First-principles data

According to transition-state theory on rev-vdW-DF2//r²SCAN+rVV10, the reaction [C4H11O3Si]* + Mo(CO)6 → [C4H11O3Si]Mo(CO)5* + CO at a full inhibitor layer of butyltrihydroxysilane (bound by Si(nBu)(OH)3 → SiC4H11O3* + ½ H2; 5.6 per nm²), less one molecule per cell, on clean TiN(100) (in-plane cell area 1.78 nm², pressure of the gas 10 Pa) (remark: not checked against measurements; a higher saddle may lie on the way; a structure isn't fully relaxed; from a constrained structure, not a true saddle; its electronic state is in doubt; with estimated vibrations) has a Arrhenius activation energy of the reaction from the adsorbed state (250 °C) of 3.11 eV and a log10 of the rate constant of the reaction from the adsorbed state in s⁻¹ (250 °C) of -19.4.